- Ag3Ni3Sn2 (Pmm2, no. 25): PET-OMat-S (machine-learned potential) lowest Γ-point phonon frequency excluding acoustic modes (imaginary reported as negative) 62.68 1/cm
- Sc5Al2N7 (C2/m, no. 12): PET-OMAD-S (machine-learned potential) V/N 10 Å^3/atom
- MnSiF6 (manganese fluorosilicate) (P4/mmm, no. 123): rev-vdW-DF2 density of states N(E) averaged over approximately E_F ± 0.2 eV 0.097 states/eV per atom, near-E_F spin polarization 33.97 %, highest spin magnetic moment among all atomic sites 4.278 μ_B
- MgGeN2 (R3m), +2% biaxial strain in the (0001) plane: DFT-PBE unit-cell parameter a 3.299 Å, length of lattice vector c 16.21 Å, calculated density 4.074 g/cm^3, ⟨d_NN⟩ 1.910 Å, smallest first-neighbour distance of magnesium 2.033 Å, distance from Mg to its farthest first-shell neighbor 2.164 Å; vs expt.: unstrained MgGeN2 (Pna21): density = 4.41 g/cm³ (X-ray density, X-ray powder diffraction)
- MnRuO3 (R3c), -2% biaxial strain in the (0001) plane: RPBE magnetic moment 0.6 μB per atom
- InGaSSe (P3m1, no. 156), (0001)-plane biaxial strain: +1.2%: MACE-MPA-0+D3(BJ) (machine-learned potential) strain energy per atom 2.321 meV atom⁻¹, average in-plane stress (σ_xx + σ_yy)/2 (tensile > 0) 1.172 GPa
- ordered Si0.125Ge0.875 (P-43m, no. 215), (110)-plane biaxial strain: -1%: DFT-PBEsol calculated density 5.009 g/cm^3, ⟨d_NN⟩ 2.419 Å, smallest first-neighbour distance of silicon 2.402 Å, distance from Si to its farthest first-shell neighbor 2.413 Å, out-of-plane strain ε_⊥ for the (110) orientation 0.508 %
- ordered Si0.25Ge0.75 (P3m1, no. 156): DFT-PBEsol V/N 22 Å^3/atom